DFT results

wurtzite silicon carbide, wurtzite starting geometry / SCAN (remark: doubtful: it includes the strain energy of another functional's geometry) / total energy with respect to the P3m1 structure: 3.18 meV/atom